When beryllium at the carbon position in 4H-silicon carbide (P6_3mc) (4H polytype, charge +1, spin 3/2, on the quasi-cubic site of C, about C3v symmetry, nucleus: Si with 4 C at 1.87 to 1.90 Å, 4.76 Å from the atom with the most spin, mean of 3 alike) is calculated with HSE06 hybrid DFT (remark: this charge is never the stable one; the isotropic part lacks core polarization), the isotropic HFCC of ²⁹Si is -4.95 MHz and the axial spin-dipolar term b of the ²⁹Si A-tensor (A∥ = a_iso + 2b) is -1.12 MHz. When S on O's site next to interstitial O in alpha-quartz SiO2 (P3221) (charge +1, spin 1/2, about C1 symmetry, nucleus: Si with 3 O at 1.57 to 1.59 Å and 1 S at 2.17 Å, 2.17 Å from the atom with the most spin) is calculated with r2SCAN on HSE06 geometries (remark: the isotropic part lacks core polarization), the isotropic HFCC of ²⁹Si is 21.4 MHz and the axial spin-dipolar term b of the ²⁹Si A-tensor (A∥ = a_iso + 2b) is 0.67 MHz. When the complex formed by a substitutional indium impurity and an interstitial chromium atom in Si (silicon) (charge +1, spin 2, about Cs symmetry, nucleus: Si with 4 Si at 2.32 to 2.36 Å, 4.84 Å from the atom with the most spin, mean of 2 alike) is calculated with HSE06 hybrid DFT (remark: the isotropic part lacks core polarization), the isotropic HFCC of ²⁹Si is -4.92 MHz and the axial spin-dipolar term b of the ²⁹Si A-tensor (A∥ = a_iso + 2b) is -0.17 MHz. When nitrogen at the oxygen position in zircon (ZrSiO4) (charge +2, spin 1/2, about C1 symmetry, nucleus: Si with 4 O at 1.60 to 1.78 Å, 2.58 Å from the atom with the most spin) is calculated with DD-PBE0 on HSE06 geometries (remark: a lower, rearranged state exists; the isotropic part lacks core polarization), the isotropic HFCC of ²⁹Si is -24.4 MHz and the axial spin-dipolar term b of the ²⁹Si A-tensor (A∥ = a_iso + 2b) is -3.56 MHz. When Rh on Si's site in beta-Si3N4 (P63/m) (charge -1, spin 1, about C1 symmetry, nucleus: Si with 4 N at 1.66 to 1.75 Å, 3.11 Å from the atom with the most spin) is calculated with r2SCAN on HSE06 geometries (remark: the isotropic part lacks core polarization), the isotropic HFCC of ²⁹Si is -6.86 MHz and the axial spin-dipolar term b of the ²⁹Si A-tensor (A∥ = a_iso + 2b) is 0.61 MHz. We ran r2SCAN on HSE06 geometries on the complex formed by carbon at the nitrogen position and a nitrogen-on-oxygen antisite defect in Si2N2O (disilicon dinitride oxide) (Cmc2_1) (charge -1, spin 1/2, about C1 symmetry, nucleus: Si with 1 O at 1.63 Å, 2 N at 1.72 to 1.74 Å and 1 C at 1.79 Å, 1.79 Å from the atom with the most spin) (remark: the isotropic part lacks core polarization) and found that its isotropic HFCC of ²⁹Si is 37.5 MHz and its axial spin-dipolar term b of the ²⁹Si A-tensor (A∥ = a_iso + 2b) is -1.61 MHz.